According to r2SCAN, Rh2NbIn (P4/mmm, #123) has a colour CIELAB (L*) of 80, a colour CIELAB (a*) of 4, a colour CIELAB (b*) of 3 and a colour CIELAB (C*) of 5.
At the r2SCAN level, Sc3Au2Zn2 (Cmmm, #65) shows a colour CIELAB (L*) of 73, a colour CIELAB (a*) of 5, a colour CIELAB (b*) of 10 and a colour CIELAB (C*) of 11.
At the r2SCAN level, Sm3Ir2Si2 (Cmcm, #63) shows a colour CIELAB (L*) of 74, a colour CIELAB (a*) of 0.00, a colour CIELAB (b*) of 2 and a colour CIELAB (C*) of 3.
According to r2SCAN, Au3InBi (P21/m) has a colour CIELAB (L*) of 87, a colour CIELAB (a*) of 0.00, a colour CIELAB (b*) of 2 and a colour CIELAB (C*) of 2.
According to r2SCAN, WPd2Cu (R3m, #160) has a colour CIELAB (L*) of 81, a colour CIELAB (a*) of 0.00, a colour CIELAB (b*) of 0.00 and a colour CIELAB (C*) of 0.00.
At the r2SCAN level, SrPtAl11 (C2/m, #12) shows a colour CIELAB (L*) of 90, a colour CIELAB (a*) of 0.00, a colour CIELAB (b*) of 0.00 and a colour CIELAB (C*) of 0.00.
According to r2SCAN, AgAu3Ga2 (C2/c, #15) has a colour CIELAB (L*) of 89, a colour CIELAB (a*) of 0.00, a colour CIELAB (b*) of 3 and a colour CIELAB (C*) of 3.
At the r2SCAN level, YScCuZn (F-43m, #216) shows a colour CIELAB (L*) of 71, a colour CIELAB (a*) of 4, a colour CIELAB (b*) of 15 and a colour CIELAB (C*) of 16.
According to r2SCAN, Sr3Ir2Ga3 (Cmcm, #63) has a colour CIELAB (L*) of 76, a colour CIELAB (a*) of -4, a colour CIELAB (b*) of 0.00 and a colour CIELAB (C*) of 4.
According to r2SCAN, ScRuPdAl (Pmmm, #47) has a colour CIELAB (L*) of 77, a colour CIELAB (a*) of -1, a colour CIELAB (b*) of 6 and a colour CIELAB (C*) of 6.
At the r2SCAN level, LuCr2Si2 (I4/mmm, #139) shows a colour CIELAB (L*) of 76, a colour CIELAB (a*) of 2, a colour CIELAB (b*) of 9 and a colour CIELAB (C*) of 9.
At the r2SCAN level, MgAg3Ga7 (P3m1, #156) shows a colour CIELAB (L*) of 93, a colour CIELAB (a*) of -1, a colour CIELAB (b*) of 1 and a colour CIELAB (C*) of 1.
According to r2SCAN, SrIrPdGe2 (I-4m2, #119) has a colour CIELAB (L*) of 71, a colour CIELAB (a*) of 7, a colour CIELAB (b*) of 4 and a colour CIELAB (C*) of 8.
At the r2SCAN level, Y3Mg3ZnAl2 (P-62m, #189) shows a colour CIELAB (L*) of 85, a colour CIELAB (a*) of -4, a colour CIELAB (b*) of 8 and a colour CIELAB (C*) of 9.
According to r2SCAN, BaNb7O9 (P4/mmm, #123) has a colour CIELAB (L*) of 73, a colour CIELAB (a*) of -2, a colour CIELAB (b*) of 7 and a colour CIELAB (C*) of 7.
According to r2SCAN, SrLaPd5Ge2 (P4/mmm) has a colour CIELAB (L*) of 76, a colour CIELAB (a*) of 1, a colour CIELAB (b*) of 8 and a colour CIELAB (C*) of 8.
According to r2SCAN, HfZrSi4 (Amm2) has a colour CIELAB (L*) of 78, a colour CIELAB (a*) of -1, a colour CIELAB (b*) of 1 and a colour CIELAB (C*) of 1.
According to r2SCAN, ScMgZrPd (P4mm, #99) has a colour CIELAB (L*) of 81, a colour CIELAB (a*) of 3, a colour CIELAB (b*) of 0.00 and a colour CIELAB (C*) of 3.
According to r2SCAN, ScZr2Ir4Zn (R-3m, #166) has a colour CIELAB (L*) of 72, a colour CIELAB (a*) of 3, a colour CIELAB (b*) of 2 and a colour CIELAB (C*) of 3.
According to r2SCAN, Ru3CuAl4 (Pmmm, #47) has a colour CIELAB (L*) of 76, a colour CIELAB (a*) of -4, a colour CIELAB (b*) of 8 and a colour CIELAB (C*) of 9.
At the r2SCAN level, MgCu7 (Fm-3m, #225) shows a colour CIELAB (L*) of 87, a colour CIELAB (a*) of 0.00, a colour CIELAB (b*) of 17 and a colour CIELAB (C*) of 17.
At the r2SCAN level, Mg2HfPt9 (P4/mmm) shows a colour CIELAB (L*) of 82, a colour CIELAB (a*) of -2, a colour CIELAB (b*) of -8 and a colour CIELAB (C*) of 8.
According to r2SCAN+rVV10, La3IrNSe (P21/m) has a colour CIELAB (L*) of 62, a colour CIELAB (a*) of 1, a colour CIELAB (b*) of -6 and a colour CIELAB (C*) of 6.
At the r2SCAN level, MgHfRh2Ga2 (P-3m1, #164) shows a colour CIELAB (L*) of 78, a colour CIELAB (a*) of -2, a colour CIELAB (b*) of 2 and a colour CIELAB (C*) of 3.
At the r2SCAN level, BaIn3Sn2 (C2/m, #12) shows a colour CIELAB (L*) of 83, a colour CIELAB (a*) of 0.00, a colour CIELAB (b*) of 1 and a colour CIELAB (C*) of 1.
At the r2SCAN level, ZrPt6Zn5 (Cmmm) shows a colour CIELAB (L*) of 79, a colour CIELAB (a*) of 0.00, a colour CIELAB (b*) of 1 and a colour CIELAB (C*) of 1.
At the r2SCAN level, Ba2Pd3ZnSn4 (P-4m2, #115) shows a colour CIELAB (L*) of 80, a colour CIELAB (a*) of 0.00, a colour CIELAB (b*) of 15 and a colour CIELAB (C*) of 15.
At the r2SCAN level, Ti2NbSi6 (C222, #21) shows a colour CIELAB (L*) of 75, a colour CIELAB (a*) of -2, a colour CIELAB (b*) of 1 and a colour CIELAB (C*) of 2.
At the r2SCAN+rVV10 level, Ba2BiSb2 (Immm, #71) shows a colour CIELAB (L*) of 74, a colour CIELAB (a*) of 2, a colour CIELAB (b*) of -2 and a colour CIELAB (C*) of 2.
According to r2SCAN, La2Cu2Au (C2/m, #12) has a colour CIELAB (L*) of 79, a colour CIELAB (a*) of 3, a colour CIELAB (b*) of 13 and a colour CIELAB (C*) of 14.
At the r2SCAN level, NbAuB (Cmcm, #63) shows a colour CIELAB (L*) of 76, a colour CIELAB (a*) of 0.00, a colour CIELAB (b*) of 4 and a colour CIELAB (C*) of 4.
According to r2SCAN, Fr2In3 (I4/mmm, #139) has a colour CIELAB (L*) of 80, a colour CIELAB (a*) of -1, a colour CIELAB (b*) of 4 and a colour CIELAB (C*) of 4.